## YAgSn₂S₄ (space group No. 10)
r²SCAN results
remark: doubtful
electron effective mass: 0.37 mₑ

## Zn2SiF8 (space group C2/m)
HLE17 results
electron effective mass: 0.60 mₑ